DFT results

formula & system & method & result \\
\hline
Zr$_3$O$_2$ & (10-11) slab, ca. 12 Å thick & OFR2 & average DOS within approximately ±0.2 eV of the Fermi level 0.524 states/eV per atom \\
δ-Cr & Al$_{\mathrm{Cr}}$ (12-fold site), sublattice concentration 1/32 & mBEEF & substitution energy -0.01 eV \\